DFT results

* Ta3Au (P4/mmm), (110) surface, 4.8 Å film: r2SCAN average nearest-neighbor distance 2.685 Å, slab thickness d between the centres of the outermost atoms 2.445 Å, smallest interatomic separation 2.628 Å
* Sc2NiGa, (110)-cut slab, ~9 Å thick, indexed on the ordered crystal's axes: HISS workfunction 3.7 eV
* cubic LiAc2FeO6 (Fm-3m, cubic): r2SCAN (remark: not the ground state) largest atomic spin magnetic moment 2.465 μB
* orthorhombic titanium(III) oxide (Ti2O3) (Immm, orthorhombic), Zr incorporated on the Ti sublattice (ZrTi), 25% Zr-doped: r2SCAN+SOC density of states N(E) averaged over approximately E_F ± 0.4 eV 0.536 states/eV per atom
* orthorhombic BaCaCdPAs (Cmc21, orthorhombic), (110) surface plane, film thickness 12.7 Å: HSE06 calculated band gap E_g 1.4 eV
* LiYS2 (I41/amd), (001) surface, 11.0 Å film: EV93 calculated band gap E_g 2.2 eV
* tetragonal SrMg2PtSi (I4mm, tetragonal), Au incorporated on the Pt sublattice (AuPt), 1 in every 5 substituted: rMS-RPBEl (remark: doubtful: it includes the strain energy of another functional's geometry) substitution energy 0.2 eV
* CaZnPH (P63mc), (11-20) surface, 4.0 Å film: HSE06 electron affinity χ 2.1 eV
* K4ZnSb2 (R-3m), Ga substituting for Zn, 1 in 4: PBEsol net magnetic moment of the simulation cell (spin only) 0.926 μB, largest atomic spin magnetic moment 0.074 μB
* Pd3AuTe8 (C2/m): WC density of states N(E) averaged over approximately E_F ± 0.4 eV 0.514 states/eV per atom
* monoclinic Sn3GeS4Se2Te2 (Cm, monoclinic): rev-vdW-DF2 (remark: doubtful: the cell and its end members may not have kept one structure) energy relative to the composition-weighted average of Ge2S2SeTe and Sn2S2SeTe in their Pm forms 3.672 meV/atom
* rhombohedral BeCd2Zn5Te8 (R3m, rhombohedral), neutral Te vacancy (VTe) (site 3 of 8), supercell size: 48 atoms: HSE06 calculated widest band gap in the vicinity of the Fermi level 1.598 eV, calculated energy gap between occupied and unoccupied states 1.598 eV
* rhombohedral Ba3MoO6 (R-3, rhombohedral), F incorporated on the O sublattice (FO) (site 1 of 2), 1 in every 24 substituted: HSE06 substitution energy -1.2 eV
* orthorhombic bismuth indate (BiInO3) (Pna21, orthorhombic), (010) surface plane, film thickness 11.3 Å: r2SCAN surface energy 1.0 J/m2
* tetragonal WPt6Ni (P4/mmm, tetragonal): TASK density of states N(E) averaged over approximately E_F ± 0.4 eV 0.787 states/eV per atom
* trigonal BaPtTeO6 (P312, trigonal), (11-20) surface plane, film thickness 5.3 Å: HISS (remark: doubtful: the cells may differ in a second way, such as a distortion that only some of them made, so their differences needn't come from the stated change) calculated band gap E_g 2.4 eV